{"compound": "TaNbMoPd intermetallic", "space_group": "F-43m, cubic", "method": "MACE-MPA-0 (machine-learned potential)", "incompressibility [GPa]": 224}
{"compound": "PbHg2ZnTe2S2", "space_group": "Pmm2", "method": "DFT-r2SCAN", "calculated bandgap [eV]": 0.24}
{"compound": "calcium magnesium sulfide (CaMg2S3)", "space_group": "C2/m, monoclinic", "method": "DFT (LDA)", "volume [Å^3/atom]": 18.4}
{"compound": "barium copper silicide (BaCu2Si)", "space_group": "R-3m, rhombohedral", "method": "MACE-MPA-0 (machine-learned potential)", "incompressibility [GPa]": 56}
{"compound": "ordered In0.5Ga0.5As0.25Sb0.75", "space_group": "Pmm2, orthorhombic", "system": "biaxially strained by -1% in the (100) plane", "method": "SG4", "E(ε) − E(0) [meV per atom]": 1.696, "avg. in-plane stress (+ = tension) [GPa]": -0.912}
{"compound": "strontium titanium antimonide (SrTiSb)", "space_group": "I4/mmm, tetragonal", "method": "DFT-PBEsol", "formation enthalpy [eV per atom]": -0.60}
{"compound": "Nb2Cu", "space_group": "I4/mcm", "method": "HSE12", "DOS near EF (about ±0.2 eV) [states/eV per atom]": 0.495}
{"compound": "ordered Hf0.5Zr0.5SnAs", "space_group": "P4mm, tetragonal", "method": "optPBE-vdW", "volume [Å^3/atom]": 22.2}
{"compound": "InPdAu6", "space_group": "I4/mmm", "method": "DFT-HSE06", "volume [Å^3/atom]": 17.6}
{"compound": "VClBr3", "space_group": "Pmn2_1, orthorhombic", "system": "at p = 3 GPa", "method": "rVV10", "magnetic moment [μB/atom]": 0.20}
{"compound": "YLaSbO2", "space_group": "I4mm, tetragonal", "method": "DFT-r2SCAN", "calculated bandgap [eV]": 0.00}
{"compound": "ordered CdS0.4Se0.6", "space_group": "R3m, rhombohedral", "system": "biaxially strained by -1% in the (0001) plane", "method": "PET-OMat-S (machine-learned potential)", "remark": "without LO-TO splitting", "maximum zone-center phonon frequency (no LO-TO splitting) [1/cm]": 276}